compound & symmetry & theory & result \\
\hline
AgTe$_3$ & Im$\bar{3}$m & r2SCAN+rVV10 & crystal density 7.24 g cm⁻³; energy above the lowest-energy combination of other phases 15 meV per atom; energy of cohesion 2.66 eV per atom; DOS at the Fermi level 0.63 per eV per atom \\
CuZnS$_2$ & P$\bar{3}$m1 & r2SCAN & crystal density 4.39 g cm⁻³; energy above the lowest-energy combination of other phases 12 meV per atom; energy of cohesion 3.44 eV per atom; DOS at the Fermi level 0.32 per eV per atom \\
CaZnSi & P$\bar{6}$m2 & r2SCAN & crystal density 3.46 g cm⁻³; energy above the lowest-energy combination of other phases 41 meV per atom; energy of cohesion 3.23 eV per atom; DOS at the Fermi level 0.36 per eV per atom \\
HoZrSb & I4/mmm & r2SCAN+rVV10 & crystal density 8.44 g cm⁻³; energy above the lowest-energy combination of other phases -17 meV per atom; DOS at the Fermi level 0.96 per eV per atom \\
B2 ZrOs & - & r2SCAN & crystal density 13.33 g cm⁻³; energy of cohesion 7.49 eV per atom; DOS at the Fermi level 0.185 per eV per atom \\
BaSnGe$_3$O$_9$ & P$\bar{6}$c2 & r2SCAN & crystal density 4.79 g cm⁻³; energy above the lowest-energy combination of other phases 7 meV per atom; energy of cohesion 5.13 eV per atom \\
YH & P42/mmc & r2SCAN+rVV10 & crystal density 4.35 g cm⁻³; energy above the lowest-energy combination of other phases 30 meV per atom; energy of cohesion 3.93 eV per atom; DOS at the Fermi level 0.61 per eV per atom \\
AuGaO$_2$ & R$\bar{3}$m & r2SCAN+rVV10 & crystal density 10.42 g cm⁻³; energy of cohesion 4.51 eV per atom \\
ScRh$_4$In$_4$ & R$\bar{3}$m & r2SCAN & crystal density 9.42 g cm⁻³; energy above the lowest-energy combination of other phases 19 meV per atom; energy of cohesion 4.59 eV per atom; DOS at the Fermi level 0.56 per eV per atom \\
D022-MgAl3 & I4/mmm & r2SCAN & crystal density 2.52 g cm⁻³; energy above the lowest-energy combination of other phases 28 meV per atom; energy of cohesion 3.10 eV per atom; DOS at the Fermi level 0.36 per eV per atom \\
KVO$_2$(TeO$_3$) & Pna2$_1$ & r2SCAN & crystal density 4.04 g cm⁻³; energy above the lowest-energy combination of other phases 14 meV per atom; energy of cohesion 4.74 eV per atom \\
LaCuSi & P6$_3$/mmc & r2SCAN & crystal density 5.94 g cm⁻³; energy above the lowest-energy combination of other phases -42 meV per atom; energy of cohesion 4.84 eV per atom; DOS at the Fermi level 0.25 per eV per atom \\